Computed values

Q: What does OFR2 give for AsN2SbTi4 (P-6m2)?
A: The average DOS within approximately ±0.4 eV of the Fermi level is 0.511 states/eV per atom.

Task: estimate the WC result for AgS2Tl (C2/m).
Answer: average DOS within approximately ±0.4 eV of the Fermi level 0.463 states/eV per atom

Task: estimate the MS1 result for a neutral Si vacancy (site 4 of 4) in NbSi4C5 (P3m1) (70-atom cell).
Answer: average DOS within approximately ±0.4 eV of the Fermi level 0.280 states/eV per atom

Q: What does DFT (PBEsol) give for a neutral Ta vacancy in Ti4TaN4 (I4/m) (36-atom cell)?
A: The average DOS within approximately ±0.4 eV of the Fermi level is 0.396 states/eV per atom.

Task: estimate the OFR2 result for neutral v(Mo) in Mo3Ni (Pm-3n) (32-atom cell).
Answer: average DOS within approximately ±0.4 eV of the Fermi level 1.087 states/eV per atom

Task: estimate the r²SCAN+SOC result for a neutral C vacancy (next to 6 Nb) in Nb2WTiC4 (R3m) (32-atom cell).
Answer: average DOS within approximately ±0.4 eV of the Fermi level 0.343 states/eV per atom

Q: What does HSE06 hybrid DFT give for Cu(Ag) in AgCRuY2 (P4/mmm) (1 in 6)?
A: The average DOS within approximately ±0.4 eV of the Fermi level is 0.374 states/eV per atom.

Q: What does r2SCAN meta-GGA give for Nb(Sc) (site 2 of 3) in Ir6Sc5Sn (C2/m) (1 in 10)?
A: The average DOS within approximately ±0.4 eV of the Fermi level is 0.291 states/eV per atom.

Task: estimate the DFT-LDA result for Mn(Fe) in Al3FeTi2 (P63/mmc) (25% Mn).
Answer: average DOS within approximately ±0.4 eV of the Fermi level 1.035 states/eV per atom and maximum local spin moment 0.000 Bohr magnetons

Q: What does r²SCAN+SOC give for C7Hf8NZr2 (Cc) (far pair)?
A: The average DOS within approximately ±0.4 eV of the Fermi level is 0.288 states/eV per atom.

Q: What does r²SCAN+D3(BJ)-ATM+SOC give for Ga(In) (site 2 of 2) in Ag15AuIn4 (P4/mmm) (1 in 8)?
A: The average DOS within approximately ±0.4 eV of the Fermi level is 0.295 states/eV per atom.

Task: estimate the WC result for Al(Hg) in Ag3Hg (Pm-3m) (1 in 8).
Answer: average DOS within approximately ±0.4 eV of the Fermi level 0.270 states/eV per atom

Q: What does HSE06 hybrid DFT give for AsCNTi3 (P-3m1)?
A: The average DOS within approximately ±0.4 eV of the Fermi level is 0.269 states/eV per atom.

Q: What does r²SCAN+rVV10 give for neutral Rh(Ag) in AgRh2Se4 (I41/amd) (28-atom cell)?
A: The average DOS within approximately ±0.4 eV of the Fermi level is 0.479 states/eV per atom.

Q: What does optB88-vdW give for AlGaMg6Pd2 (Pmm2)?
A: The average DOS within approximately ±0.4 eV of the Fermi level is 0.364 states/eV per atom.

Q: What does DFT (PBEsol) give for Fe(Cu) (site 1 of 2) in Cu (C2/m) (1 in 27)?
A: The average DOS within approximately ±0.4 eV of the Fermi level is 0.394 states/eV per atom, the spin polarization ratio near the Fermi energy is -28.27 %, the total spin magnetic moment of the cell is 2.541 Bohr magnetons and the maximum local spin moment is 2.601 Bohr magnetons.

Q: What does r²SCAN+rVV10 give for Y4CoCu3 (Pmm2)?
A: The average DOS within approximately ±0.4 eV of the Fermi level is 0.798 states/eV per atom.

Q: What does DFT (PBEsol) give for neutral Te(i) in HfTe (P-6m2) (36-atom cell)?
A: The average DOS within approximately ±0.4 eV of the Fermi level is 0.284 states/eV per atom.

Task: estimate the r2SCAN meta-GGA result for BaLaP2Pd2 (C2/m).
Answer: average DOS within approximately ±0.4 eV of the Fermi level 0.275 states/eV per atom

Task: estimate the r2SCAN meta-GGA result for a neutral O interstitial in LaThPt4Si4 (C2/m) (30-atom cell).
Answer: average DOS within approximately ±0.4 eV of the Fermi level 0.426 states/eV per atom

Q: What does HSE06 hybrid DFT give for neutral Zr(Al) in AlGaZr4 (P4/mcc) (24-atom cell)?
A: The average DOS within approximately ±0.4 eV of the Fermi level is 0.685 states/eV per atom.

Task: estimate the HISS result for neutral Au(Ag) (site 1 of 7) in Ag12AuSn3 (Amm2) (32-atom cell).
Answer: average DOS within approximately ±0.4 eV of the Fermi level 0.240 states/eV per atom

Task: estimate the r²SCAN+SOC result for neutral Va(Pt) in Nb6PtV (I4/mmm) (32-atom cell).
Answer: average DOS within approximately ±0.4 eV of the Fermi level 1.001 states/eV per atom

Q: What does HSE06 hybrid DFT give for Al(In) in B1 InP (1 in 16)?
A: The average DOS within approximately ±0.4 eV of the Fermi level is 0.399 states/eV per atom.

Q: What does DFT (PBEsol) give for Zn substituting for Nb in D022 NbPd3 (I4/mmm) (1 in 9)?
A: The average DOS within approximately ±0.4 eV of the Fermi level is 0.509 states/eV per atom.

Task: estimate the r2SCAN meta-GGA result for neutral v(Co) (next to 2 Co and 10 Pt) in Co3Pt5 (Cmmm) (32-atom cell) (remark: doubtful).
Answer: average DOS within approximately ±0.4 eV of the Fermi level 0.806 states/eV per atom, spin polarization ratio near the Fermi energy -38.47 % and total spin magnetic moment of the cell 31.03 Bohr magnetons

Task: estimate the r²SCAN+rVV10 result for Sn substituting for Ge (site 1 of 2) in Si3CGe2 (P3m1) (1 in 8).
Answer: average DOS within approximately ±0.4 eV of the Fermi level 0.127 states/eV per atom

Q: What does BEEF-vdW give for Ga(Si) (8-fold site) in BaPd6Si4 (P-6m2) (1 in 12)?
A: The average DOS within approximately ±0.4 eV of the Fermi level is 0.413 states/eV per atom.

Q: What does DFT (PBEsol) give for neutral In(i) in CoInSb (F-43m) (24-atom cell)?
A: The average DOS within approximately ±0.4 eV of the Fermi level is 0.485 states/eV per atom.

Q: What does r2SCAN meta-GGA give for Al(Mo) in Br6Cs2Mo (Fm-3m) (1 in 4)?
A: The average DOS within approximately ±0.4 eV of the Fermi level is 0.378 states/eV per atom, the spin polarization ratio near the Fermi energy is 72.13 %, the total spin magnetic moment of the cell is 5 Bohr magnetons and the maximum local spin moment is 1.409 Bohr magnetons.

Task: estimate the DFT-LDA result for Se substituting for Cl in KCuFCl2 (I4/mcm) (1 in 12).
Answer: average DOS within approximately ±0.4 eV of the Fermi level 0.364 states/eV per atom

Task: estimate the DFT (PBEsol) result for N2ScZr (R-3m).
Answer: average DOS within approximately ±0.4 eV of the Fermi level 0.226 states/eV per atom